Calculated properties

formula & symmetry & method & result \\
\hline
rhombohedral Ta$_2$Nb$_3$Mo$_2$ & R-3m, No. 166 & Eliashberg theory (on r2SCAN's linear response, with PBEsol's spin-orbit correction) & coherence length ξ of the defect-free superconductor from r2SCAN, with any correction for spin-orbit interaction 103 nm; electron–phonon coupling constant times mean square phonon energy (r2SCAN, including any spin–orbit correction) 251 meV²; logarithmic average phonon frequency ω$_{log}$ in r2SCAN, including any spin-orbit correction 16.3 meV \\
L21 YAu$_2$In & - & Eliashberg theory (on r2SCAN's linear response, with PBEsol's spin-orbit correction) & coherence length ξ of the defect-free superconductor from r2SCAN, with any correction for spin-orbit interaction 259 nm; electron–phonon coupling constant times mean square phonon energy (r2SCAN, including any spin–orbit correction) 54 meV²; logarithmic average phonon frequency ω$_{log}$ in r2SCAN, including any spin-orbit correction 5.0 meV \\
tetragonal BaPd$_4$Bi$_2$ & I4/mcm, No. 140 & Eliashberg theory (on r2SCAN's linear response, with PBEsol's spin-orbit correction) & coherence length ξ of the defect-free superconductor from r2SCAN, with any correction for spin-orbit interaction 114 nm; electron–phonon coupling constant times mean square phonon energy (r2SCAN, including any spin–orbit correction) 52 meV²; logarithmic average phonon frequency ω$_{log}$ in r2SCAN, including any spin-orbit correction 5.1 meV \\
trigonal YHf$_2$N$_3$ & P-3m1, No. 164 & Eliashberg theory (on r2SCAN's linear response, with PBEsol's spin-orbit correction) & coherence length ξ of the defect-free superconductor from r2SCAN, with any correction for spin-orbit interaction 172 nm; electron–phonon coupling constant times mean square phonon energy (r2SCAN, including any spin–orbit correction) 978 meV²; logarithmic average phonon frequency ω$_{log}$ 29.0 meV \\
Sn2Se3 & P-3m1 & Eliashberg theory (on r2SCAN's linear response, with PBEsol's spin-orbit correction) & coherence length ξ of the defect-free superconductor from r2SCAN, with any correction for spin-orbit interaction 134 nm; electron–phonon coupling constant times mean square phonon energy (r2SCAN, including any spin–orbit correction) 80 meV²; logarithmic average phonon frequency ω$_{log}$ 8.1 meV \\
cubic TaRu$_3$ & Pm-3m, No. 221 & Eliashberg theory (on r2SCAN's linear response, with PBEsol's spin-orbit correction) & coherence length ξ of the defect-free superconductor from r2SCAN, with any correction for spin-orbit interaction 69 nm; twice the first moment of the Eliashberg function α²F(ω) 251 meV²; logarithmic average phonon frequency ω$_{log}$ in r2SCAN, including any spin-orbit correction 16.4 meV \\